First-principles data

Fe4AlSi3 in P4/mmm was studied in DFT (PBEsol), where its net spin moment equals 0.00 μ_B/atom.
Y2PtSe in R-3m was studied in optB86b-vdW, where its net spin moment equals 0.00 μ_B/atom.